crystal; space group; case; functional; remark; result
Ti6GeSi2; P31m, No. 157; -; r2SCAN meta-GGA; -; "a-axis lattice constant 6.901 angstrom; lattice constant c 3.460 angstrom"
Ba2TiSnO6; Amm2, No. 38; La on the Ba site (La(Ba)), sublattice concentration 1/6; r2SCAN meta-GGA; -; "a-axis lattice constant 8.074 angstrom; b-axis length 5.755 angstrom; lattice constant c 5.761 angstrom; average nearest-neighbor distance at the 12-coordinate dopant site 2.800 angstrom; relative change in volume per atom -1.744 %"
Mg2Mo3O8; P63mc; Sc substituting for Mo, 1 in 6; DFT (PBEsol); doubtful: this method may have relaxed the cell to another structure than the given one; "a-axis lattice constant 5.886 angstrom; lattice constant c 10.05 angstrom; average nearest-neighbor distance at the 6-coordinate dopant site 2.071 angstrom; relative change in volume per atom 0.676 %"
ZrSe2Br2; C2/m, No. 12; Te on the Br site (Te(Br)), sublattice concentration 1/12; HSE06+D3; -; "a-axis lattice constant 6.792 angstrom; b-axis length 12.46 angstrom; lattice constant c 7.277 angstrom; average nearest-neighbor distance at the 2-coordinate dopant site 2.952 angstrom; relative change in volume per atom 1.232 %"
TiAl2; P6_3/mmc, No. 194; -; r2SCAN meta-GGA; -; "a-axis lattice constant 5.115 angstrom; lattice constant c 8.370 angstrom"
nickel nitride; P6_322, No. 182; P on the N site (P(N)), sublattice concentration 1/6; r2SCAN meta-GGA; -; "a-axis lattice constant 4.666 angstrom; lattice constant c 4.248 angstrom; average nearest-neighbor distance at the 6-coordinate dopant site 2.099 angstrom; relative change in volume per atom 4.275 %"
Mg4CdZn3O8; P3m1, No. 156; Al on the Zn site (Al(Zn)) (site 2 of 3), sublattice concentration 1/12; r2SCAN meta-GGA; -; "a-axis lattice constant 3.285 angstrom; lattice constant c 21.08 angstrom; average nearest-neighbor distance at the 4-coordinate dopant site 1.803 angstrom; relative change in volume per atom -0.088 %"
VRuCoGa; F-43m; Mo substituting for V, 1 in 8; DFT (PBEsol); -; "a-axis lattice constant 5.850 angstrom; average nearest-neighbor distance at the 8-coordinate dopant site 2.566 angstrom; relative change in volume per atom 0.950 %"
Hf5SSe9; Cm, No. 8; -; r²SCAN+D3(BJ); -; "a-axis lattice constant 32.29 angstrom; b-axis length 3.736 angstrom; lattice constant c 6.178 angstrom; density ρ 7.287 g/cm3; mean NN distance 2.633 angstrom; angle β between the conventional lattice vectors a and c 90.10 °"
tantalum monoboride; Cmcm, No. 63; Nb on the Ta site (Nb(Ta)), 25% Nb substitution; r2SCAN meta-GGA; -; "a-axis lattice constant 3.283 angstrom; b-axis length 8.701 angstrom; lattice constant c 3.157 angstrom; average nearest-neighbor distance at the 7-coordinate dopant site 2.430 angstrom; relative change in volume per atom 0.416 %"
ScTi3As2; I4mm, No. 107; -; r2SCAN meta-GGA; -; "a-axis lattice constant 3.742 angstrom; lattice constant c 14.47 angstrom; density ρ 5.544 g/cm3; mean NN distance 2.681 angstrom; avg. distance from As to its 9 NNs 2.711 angstrom"
stannite-type Cu2HgSnTe4; -; Sc on the Sn site (Sc(Sn)), sublattice concentration 1/4; r2SCAN meta-GGA; -; "a-axis lattice constant 6.219 angstrom; lattice constant c 12.49 angstrom; average nearest-neighbor distance at the 4-coordinate dopant site 2.795 angstrom; relative change in volume per atom -0.304 %"
Sc2RuAl3; P6_3/mmc, No. 194; -; r2SCAN meta-GGA; -; "a-axis lattice constant 5.276 angstrom; lattice constant c 8.537 angstrom; density ρ 4.389 g/cm3; mean NN distance 2.748 angstrom; shortest interatomic distance d_min 2.607 angstrom"
Rb2MgZnF6; P4/mmm; -; r2SCAN meta-GGA; -; "a-axis lattice constant 5.772 angstrom; lattice constant c 4.080 angstrom"
rutile-type iridium oxide; -; Ti on the Ir site (Ti(Ir)), sublattice concentration 1/8; r2SCAN meta-GGA; -; "a-axis lattice constant 4.507 angstrom; lattice constant c 3.134 angstrom; average nearest-neighbor distance at the 6-coordinate dopant site 1.958 angstrom; relative change in volume per atom 0.011 %"
Cs2GeClBr5; I4mm; Sn substituting for Ge, 1 in 4; r2SCAN meta-GGA; -; "a-axis lattice constant 7.617 angstrom; lattice constant c 10.84 angstrom; average nearest-neighbor distance at the 6-coordinate dopant site 2.601 angstrom; relative change in volume per atom 0.974 %"